Computed values

Formula & Space group & System & Theory & Remark & Ideal tensile strength (first peak of the true stress) [GPa] & Engineering tensile strain at the peak stress [%] & Change in the ideal tensile strength from the pure host's [%] \\
\hline
Ge & Fd-3m & ordered alloy formed by replacing 1 out of every 16 Ge atoms with As, Ge15As (F-43m), uncharged cell, stretched in the [111] direction with all other strains free to relax & DFT-r2SCAN & not checked against measurements; earlier instabilities weren't tested & 12.4 & 17.5 & -14.6 \\